Computed values

compound, system, method, remark, log10 of the rate constant of the reaction from the adsorbed state in s⁻¹ (250 °C)
pristine W(110), "reaction Hf(MeCp)2Me2 → Hf(MeCp)Me2* + MeCp* (Hf(MeCp)2Me2 = dimethylbis(methylcyclopentadienyl)hafnium) at a full inhibitor layer of acetylacetone (enol) (bound by Hacac → C5H7O2* + ½ H2; 2.7 per nm²), lateral cell area 1.48 nm², under 10 Pa of gas", transition-state theory on optB88-vdW//r²SCAN+rVV10, "not checked against measurements; from a constrained structure, not a true saddle; the inhibitors move aside, over an unknown barrier; with estimated vibrations", -59.1